a-SiO2 slab with 4.1 surface OH per nm², reaction O-H* + Ru(EtCp)2 → O-Ru(EtCp)* + EtCpH (Ru(EtCp)2 = bis(ethylcyclopentadienyl)ruthenium) at a full inhibitor layer of butyltrihydroxysilane (bound by Si(nBu)(OH)3 + H* → SiC4H11O2* + H2O; 2.8 per nm²), 1.45 nm² supercell | r2SCAN+rVV10 (remark: not checked against measurements; one patch of a glass that a learned potential made; the slab has a lower form) | ΔE, separated reactants → adsorbed products 1.48 eV | reaction energy between isolated reactants and isolated products 1.67 eV
interstitial Li inside the layer in free-standing monolayer 2H-MoSe2 | dielectric-dependent range-separated hybrid r2SCAN (remark: the defect holds the carrier little better than the perfect sheet does; the same atoms are lower as another defect; such values missed their lab check) | (-/2-) level relative to the valence band maximum 2.57 eV | (-/2-) level's depth below the conduction band minimum -0.13 eV | (-1/-2) transition level referenced to vacuum -3.42 eV
near-interfacial H_i defect in the SiO2-on-4H-SiC(1-100) structure, 2.9 Å into the 4H-SiC from interface 1, bonded to 1 C + 1 Si at charge +1, bonded to 3 Si at charge -1 | TASK (remark: one site in one model; a metastable level in HSE06; the same calculation in HSE06 missed its lab check) | trap energy E_T − E_V for the +1/0 transition, with E_V of 4H-SiC 2.28 eV
clean Si0.25Ge0.75(001)-2×1, band of the symmetric Si-H stretch of SiH2 bonded to two Si (one mode per cell) at the reacting site after the step Si2H6(g) → Si2H5* + H* (at the two atoms of one dimer (bare Si and bare Si)), cell area 2.5 nm² | rev-vdW-DF2 (remark: not checked against measurements; the product may have lower forms) | infrared intensity per cell for polarization perpendicular to the surface 24 km/mol
solid-phase Cr(acac)3 (acac = acetylacetonate), crystalline molecular solid, P21/c symmetry, primitive-cell Z = 4 | PBE0-D4//rev-vdW-DF2 (remark: the same calculation in rev-vdW-DF2 missed its lab check on differences between like compounds; melting and decomposition are ignored; this method overstates metal-organics' vapor pressures, on average over tenfold) | log10 vapour pressure (Pa) at 25 °C -2.4 | log10 vapour pressure (Pa) at 75 °C 0.7 | log10 vapour pressure (Pa) at 125 °C 3.1 | log10 vapour pressure (Pa) at 175 °C 4.9 | sublimation temperature at 1 Torr vapor pressure 376 K
fluorinated rutile SnO2 (110) facet with 9.3 × 10¹⁴ F atoms/cm², reaction Sn(HCOO)2* + 2 F* → Sn vacancy + SnF2(HCOO)2(g) at a top Sn atom (originally bonded to 5 O and 1 F), 1.29 nm² surface cell | ωB97M-V//r2SCAN+rVV10 (remark: not checked against measurements; a state may be metastable; sensitive to the slab's thickness) | energy required for desorption of the etch product 4.69 eV
amorphous In-Ga-Zn-O (In:Ga:Zn = 2:2:1), O atom (bonded to 2 In, 1 Ga and 1 Zn at 1.92 to 2.37 Å), quenched structure 7, no defects | r2SCAN with semicore states (remark: such values missed their lab check; a learned potential made the glass) | ¹⁷O C_Q 3.55 MHz
gas-phase reaction In(iPr-fmd)3 + H2O → In(OH)(iPr-fmd)2 + HiPr-fmd, iPr-fmd: N,N'-diisopropylformamidinato | ωB97M-V | absolute wavenumber of the transition state's imaginary normal mode 232 cm^-1 | R_TS(O-H) for bond breaking 1.114 angstrom | R_TS(In-N) for bond breaking 3.362 angstrom | R_TS(N-H) for bond formation 1.386 angstrom | R_TS(In-O) for bond formation 2.222 angstrom
NH3 + Si(OH)3(OB(OH)2) → B(OH)2(NH2) + Si(OH)4 (in water), undissociated solutes at 1 mol L⁻¹ in pure water, no explicit solvent molecules | ωB97M-V/SMD//B3LYP-D4 (remark: checked against only a few measurements) | Gibbs free energy change for the reaction at 25 °C 17.4 kJ/mol | ΔE_elec of reaction 24.4 kJ/mol
the gas-phase reaction SeMe(nPr) → SeMe + nPr | a collision-limit estimate on PBE0-D3(BJ) (remark: not checked against measurements) | common logarithm of an upper bound on the high-pressure-limit rate constant in s⁻¹ at 200 °C -8.7 | common logarithm of an upper bound on the high-pressure-limit rate constant in s⁻¹ at 300 °C -3.9 | common logarithm of an upper bound on the high-pressure-limit rate constant in s⁻¹ at 400 °C -0.5
La3Os [Pnma, orthorhombic], structure optimized with r2SCAN, axes chosen so that b > a > c | r2SCAN + Boltzmann transport with a constant mean free path (remark: this method missed its lab check; the bands' parts of the mean Hall coefficient nearly cancel, so unequal scattering could change even its sign) | effective carrier density derived from the magnitude of the averaged Hall coefficient at 295 K 1.11 ×10²² cm⁻³ | carrier Hall mobility normalised to a mean free path of 1 nm at 295 K 1.69 cm² V⁻¹ s⁻¹
CO3²⁻(aq), singlet; ligand, in any protonation state: carbonate | ωB97M-V/SMD//B3LYP-D4 with 12 explicit outer waters | average summed intrinsic atomic orbital charge of the outer-sphere waters -0.66 e
Si3H8* → SiH3SiH2SiH2* + H* on O-precovered, Si-terminated tetragonal MoSi2(112) (12.1 O/nm²), surface cell area 1.24 nm² | r2SCAN+rVV10//rev-vdW-DF2 (remark: the same calculation in rev-vdW-DF2 missed its lab check on clean surfaces' barriers; the layer has a lower arrangement that the search missed; the surface itself rearranges; may include a further rebuilding of the surface; the saddle is mainly another motion than the bond's breaking; it binds differently on the clean surface) | transition-state destabilization relative to the clean surface, both energies referenced to the gas (positive = less stable) 0.09 eV
dimerized Si(100)-(2×1) with one terminal Si-Cl bond per dimer atom, etch step (*O)(*Si)(*SiCl)SiCl + HCl(g) → (*O)(*SiCl)SiCl2 + *SiH (HCl breaking the Si-Si back bond; O inserted in one of its back bonds), 1.18 nm² surface cell | rev-vdW-DF2//r2SCAN+rVV10 (remark: r2SCAN+rVV10 missed its lab check on barriers; a lower path may exist) | reaction barrier measured from the adsorbed initial state 1.77 eV | energy of the transition state with respect to the infinitely separated reactants 1.63 eV | ΔE‡_rev 2.16 eV | overall forward barrier (maximum energy rise between any two states in reaction order) 1.77 eV
bcc Nb, r²SCAN geometry | r2SCAN + Boltzmann transport with a constant relaxation time (remark: this method missed its lab check on Hall coefficients for a constant mean free path) | weak-field ordinary Hall coefficient at 295 K 0.791 ×10⁻¹⁰ m³/C
LuAlB4 [Pbam, orthorhombic], structure optimized with r2SCAN, axes chosen so that b > a > c | r2SCAN + Boltzmann transport with a constant mean free path (remark: not checked against measurements) | three-axis-averaged transverse orbital Δρ/ρ(0) at Bℓ = 100 T nm (ℓ the mean free path) 4.2 % | three-axis-averaged transverse orbital Δρ/ρ(0) at Bℓ = 1000 T nm (ℓ the mean free path) 67 % | relative resistivity change from orbital motion in a longitudinal magnetic field, averaged over three axes at Bℓ = 100 T nm 2.1 % | relative resistivity change from orbital motion in a longitudinal magnetic field, averaged over three axes at Bℓ = 1000 T nm 23 %